Computed values

compound	space group	case	theory	remark	result
tetragonal Sc₂SnO₂(100) surface	I4/mmm	3.6 Å film	SG4	-	WF 4.46 eV
Ba3NiN2O	P4/mmm	Cl substituting for O, 1 in 4	r²SCAN+rVV10	doubtful: the moment doesn't fit the electron count, so bands are partly filled on this k-mesh	net spin magnetic moment per cell 7.437 Bohr magnetons; largest on-site spin moment 1.013 Bohr magnetons
tetragonal NbAu₂(001) surface	I4/mmm	6.0 Å film	r²SCAN+SOC	doubtful	N(E) within ~0.2 eV of EF 1.087 states/eV per atom
rhombohedral Fe₄PtNi₃(112̄0) surface	R3m	6.4 Å film	DFT (r2SCAN)	-	WF 4.21 eV
triclinic Ca₃RhZn₃	P1̄	gallium substitutional on zinc (3-fold site), 1 in 12	hybrid DFT (HSE06)	-	substitutional energy -0.61 eV
hexagonal CuAuO₂(101̄0) surface	P6₃/mmc	12.9 Å film	DFT (PBEsol)	-	N(E) within ~0.2 eV of EF 0.675 states/eV per atom; largest on-site spin moment 0.000 Bohr magnetons
monoclinic MgLi₂SiSTe₃	Cm	-	hybrid DFT (HSE06)	-	V/N 27.2 Å³ per atom
monoclinic CuGe₂P₃(010) surface	Cc	17.0 Å film	hybrid DFT (HSE06)	-	ionization potential 5.02 eV
hexagonal SrRh₃Zn₂	P6/mmm	-	PET-OMat-S (machine-learned potential)	-	V/N 17.9 Å³ per atom
monoclinic Ba₂Sn₃S₈	C2/m	arsenic substitutional on sulfur (site 2 of 3), 1 in 16	MACE-MPA-0 (machine-learned potential)	-	substitutional energy 1.67 eV
Ga4N3P	R3m	(11-20) surface, 8.3 Å film	PET-OMat-S (machine-learned potential)	-	surface energy 0.82 J/m^2
monoclinic CaCoAsO₄F	C2/c	-	hybrid DFT (HSE06)	-	computed maximum bandgap in the neighbourhood of the Fermi energy 4.211 eV; computed E_gap (HOMO-LUMO) 4.211 eV; largest on-site spin moment 2.690 Bohr magnetons
KAuS3	C2/c	(001) surface, 13.8 Å film	hybrid DFT (HSE06)	-	computed energy band gap 2.87 eV
tetragonal KScTe₄	P4/nbm	-	PET-OMat-S (machine-learned potential)	-	V/N 32.9 Å³ per atom
trigonal TiSi₄TaC₆	P3m1	neutral carbon vacancy (site 6 of 6), 48-atom cell	DFT (r2SCAN)	-	N(E) within ~0.4 eV of EF 0.164 states/eV per atom
monoclinic ordered Ge₀.₄Si₀.₆	Cm	neutral germanium vacancy (site 4 of 4), 30-atom cell, Ge-rich	DFT (PBEsol)	doubtful: it relaxed to a cell whose proportions differ from the given one's by over 8%	formation energy E_f 2.77 eV
monoclinic V₆Mo	C2/m	-	DFT (PBEsol)	without LO-TO splitting	maximum zone-center phonon frequency (no LO-TO splitting) 270 1/cm
monoclinic Ag₂ZnCoTeO₆	C2	-	DFT (PBEsol)	-	N(E) within ~0.4 eV of EF 0.320 states/eV per atom; spin polarization near EF -71.76 %; largest on-site spin moment 2.550 Bohr magnetons; mixing energy relative to Ag₂Zn₂TeO₆ and Ag₂Co₂TeO₆ in the C2/m structure 6.619 meV/atom
2H-barium nickel trioxide	P6₃/mmc	molybdenum substitutional on nickel, 25% Mo	r²SCAN+rVV10	-	computed maximum bandgap in the neighbourhood of the Fermi energy 1.189 eV; computed E_gap (HOMO-LUMO) 1.189 eV
hexagonal Ca₂Mg₆Y	P6/mmm	neutral magnesium vacancy, 27-atom cell	rVV10	-	N(E) within ~0.4 eV of EF 0.873 states/eV per atom
rhombohedral titanium(I) fluoride	R3̄m	2D sheet, 1 layer	HISS	-	N(E) within ~0.2 eV of EF 0.249 states/eV per atom
MnP-type nickel monogermanide(110) surface	-	8.7 Å film	DFT (r2SCAN)	-	N(E) within ~0.2 eV of EF 0.431 states/eV per atom
tetragonal U₂Ir₂Sn	P4/mbm	-	DFT (r2SCAN)	-	N(E) within ~0.2 eV of EF 1.337 states/eV per atom; spin polarization near EF 48.21 %; largest on-site spin moment 1.767 Bohr magnetons
tetragonal TiNb₂Mo₃(110) surface	P4/mmm	9.0 Å film	HSE03	-	N(E) within ~0.2 eV of EF 0.847 states/eV per atom